First-principles data

| compound | symmetry | system | theory | remark | result |
|---|---|---|---|---|---|
| InAl3BAs5 | R3m, #160 | +2.25% shear strain between [11-20] and [1-100] | AM05 | doubtful: the k-mesh, or the interpolation on it, may be too coarse | energy relative to the unstrained cell 1.064 meV/atom; shear stress 0.765 GPa |
| Co3Rh3Pt2 | Pmm2 | - | MACE-MPA-0 (machine-learned potential) | - | volume 14 Å³ per atom |
| Pd4AuNiSn4 | Pm, #6 | - | DFT (PBEsol) | - | volume 18 Å³ per atom |
| Co4In3Ni3 | P3m1, #156 | - | r2SCAN meta-GGA | - | density of states within about 0.2 eV of the Fermi level 0.964 states/eV per atom; spin polarisation near the Fermi level -68.92 %; largest spin moment on one atom 2.110 μB |
| Sr3RuFe2O9 | P-3m1, #164 | - | r2SCAN meta-GGA | - | magnetic moment 0.8 μB per atom |
| Mn2Ga2Se5 | P-3m1 | - | DFT-LDA | not the ground state | bulk modulus 44 GPa |
| Hg3Ni4Si | P4/mmm, #123 | at 9 GPa | PET-OMat-S (machine-learned potential) | - | volume 14 Å³ per atom |
| TaMo2S3Se3 | Cm | - | r2SCAN+rVV10 | - | density of states within about 0.2 eV of the Fermi level 0.291 states/eV per atom |
| Y4Zn3Ga | R-3m, #166 | +1.2% uniaxial strain along [1-100] | r2SCAN meta-GGA | - | calculated band gap 0.0 eV |
| YbLa2O4I | P4/mmm | - | r2SCAN meta-GGA | - | volume 19 Å³ per atom |
| BaBi2 | C2/m, #12 | - | r2SCAN meta-GGA | - | volume 40 Å³ per atom |
| Ba2UNiO6 | Fm-3m | - | PBEsol+U | - | calculated band gap 1.4 eV |